{"compound": "Al2WO6", "space_group": "P4_2/mnm, tetragonal", "method": "r2SCAN+U", "density [g/cm³]": 6.40, "energy above competing phases [meV/atom]": 4}
{"compound": "trirutile magnesium antimonate", "method": "a search for surface states (r2SCAN)", "remark": "may differ on a face or cut of like energy", "computed reach of empty surface states into the gap [eV]": 0.28, "computed reach of filled surface states into the gap [eV]": 0.83, "computed part of the gap that surface states fill [eV]": 1.11}